{"compound": "ordered HfTa0.5Nb1.5N3", "space_group": "P3m1, No. 156", "system": "neutral vacant Nb site (Vac_Nb) (site 1 of 3), relative to the pure elements, supercell of 48 atoms", "method": "PBEsol", "E_form [eV]": 2.9}